Calculated properties

| Crystal | Space group | System | Theory | Remark | Result |
|---|---|---|---|---|---|
| ErScO3 | R-3 | - | DFT (r2SCAN) | - | static ε_r 16.6 |
| InGa3SeS3 | R3m | - | r2SCAN+rVV10 | - | average volume per atom 23.5 A^3/atom |
| Tl2GeCl4 | Aea2 | - | r2SCAN+rVV10 | - | pressure dependence of the mean index of refraction d⟨n⟩/dP 68.90 10⁻³ per GPa; max. stress optical coefficient (SOC) 79.43 per TPa; maximum acousto-optical figure of merit n⁶p²/(ρv³) for longitudinal sound waves 173.8 10⁻¹⁵ s³/kg; highest value of the Brillouin figure n⁷p²/(ρv) 2007.2 10⁻⁹ m² s/kg |
| Li2MgSiSe4 | I-4 | - | DFT (r2SCAN) | - | net magnetic moment μ 0.00 Bohr magnetons per atom |
| YSbSiO6 | P312 | - | DFT (r2SCAN) | - | average volume per atom 11.6 A^3/atom |
| Tc4MnFeGe2 | P4/mmm | - | DFT (r2SCAN) | - | computed band gap E_g 0.00 eV |
| K2Na3TlO4 | Pnnm | temperature: 300 | Boltzmann equation in r2SCAN | - | r2SCAN average phonon linewidth-to-frequency ratio at 300 K 12.3 % |
| Cr3TiN4 | Pm-3m | - | DFT (r2SCAN) | - | formation enthalpy -1.10 eV atom⁻¹ |
| GeSiAs2 | P63/mmc | - | r2SCAN+rVV10 | - | computed band gap E_g 0.24 eV |
| Rb2BiCl3F2 | P21/m | - | r2SCAN+rVV10 | - | crystal density 4.22 g/cm^3; decomposition energy ΔE_d (compound minus competing phases) 65 meV/atom; atomisation energy per atom 3.44 eV atom⁻¹ |
| ThNI | P4/nmm | - | HSE06+D3 | - | net magnetic moment μ 0.00 Bohr magnetons per atom |
| orthorhombic copper cadmium germanium sulfide | - | - | DFT (r2SCAN) | - | electronic dielectric constant 7.81 |
| Zr2SiAsTe2 | Pccm | - | r2SCAN+rVV10 | - | average volume per atom 23.3 A^3/atom |
| YbZn2 | Imma | - | DFT-PBEsol | - | resistivity anisotropy ρ_max/ρ_min 1.98; electron-phonon resistivity at 300 K along the direction of highest conductivity 16.12 μΩ·cm; resistivity of a square wire of width 8 nm at 300 K 25.6 μΩ·cm; Drude scattering time τ at 300 K 13.9 fs; DFT-PBEsol intraband plasma frequency 3.99 eV; resistivity due to phonon scattering at 77 K, calculated with Ziman's formula 4.53 μΩ·cm |
| VSbO4 | P21/m | - | r2SCAN+rVV10 | - | static ε_r 28.2 |
| CaMnPH | P4/nmm | - | DFT (r2SCAN) | - | electron effective mass for density of states calculations 2.23 mₑ; minimum directional electron effective mass 1.49 mₑ; electron effective mass in the heaviest direction 1.57 mₑ; CB to CB+1 separation ΔE at the CBM k-point 0.00 eV; density of states effective mass of holes m_dh 1.70 mₑ; minimum eigenvalue of the hole effective-mass tensor 1.06 mₑ |
| AgLuS2 | I41md | - | r2SCAN+rVV10 | - | lowest optical phonon frequency 9 cm⁻¹; maximum zone-center phonon frequency with LO-TO splitting 324 cm⁻¹; Ag vibrational wavenumber (in phase with its own images) 59 cm⁻¹ |
| quartz-type boron orthophosphate | P3121 | - | DFT (r2SCAN) | with a line 84% as strong at 906 cm⁻¹ | ν of the strongest IR band within 770–1250 cm⁻¹ 1066 cm⁻¹ |
| NaIrPbH6 | F-43m | - | DD-r2SCANH with spin-orbit coupling | - | DD-r2SCANH minimum direct gap minus fundamental gap 0.03 eV |
| Li3Sb | Fm-3m | - | HSE06, of the electrons alone, at long wavelengths | - | refractive index anisotropy (Δn) 0.000; refraction index 2.980 |
| BeSi2As2 | I-4m2 | - | DFT (r2SCAN) | - | average volume per atom 19.2 A^3/atom |
| Mo5N6 | P63/mcm | - | DFT (r2SCAN) | - | net magnetic moment μ 0.00 Bohr magnetons per atom |
| InI (indium monoiodide) | Cmcm | - | derived from perturbation theory for the dielectric response (r2SCAN) | - | maximum refractive index n over all polarization directions 3.16; mean Born dynamical charge on In 2.61 e |
| LiTlTeO3 | R3m | - | DFT (r2SCAN) | - | crystal density 5.86 g/cm^3; decomposition energy ΔE_d (compound minus competing phases) 118 meV/atom; atomisation energy per atom 3.67 eV atom⁻¹ |
| Ca3Tl | Fm-3m | - | DFT (r2SCAN) | - | crystal density 4.13 g/cm^3; decomposition energy ΔE_d (compound minus competing phases) 150 meV/atom; atomisation energy per atom 2.29 eV atom⁻¹; total density of states (TDOS) at E_F 0.79 per eV per atom |
| ReTc3 | P63/mmc | - | DFT (r2SCAN) | - | formation enthalpy 0.00 eV atom⁻¹ |
| KNaNb2O6 | Pmc21 | - | DFT (r2SCAN) | - | computed band gap E_g 2.54 eV |
| wolframite-type NiMoO4 | P2/c | - | DFT (r2SCAN) | - | crystal density 5.76 g/cm^3; decomposition energy ΔE_d (compound minus competing phases) -71 meV/atom; atomisation energy per atom 5.43 eV atom⁻¹ |
| SrMgSn3 | I4mm | - | r2SCAN, for the best-conducting or the mean polarisation | - | ħω_p of the lowest plasmon (most conductive polarisation or polarisation average) 11.87 eV |
| TiTc5 | P-62m | - | DFT (r2SCAN) | - | crystal density 10.26 g/cm^3; atomisation energy per atom 5.99 eV atom⁻¹; total density of states (TDOS) at E_F 0.997 per eV per atom |
| YRu2Ge2 | I4/mmm | - | DFT (r2SCAN) | - | net magnetic moment μ 0.00 Bohr magnetons per atom |
| Os2CuAu2Al3 | P4/mmm | - | DFT-PBEsol | - | average volume per atom 14.1 A^3/atom |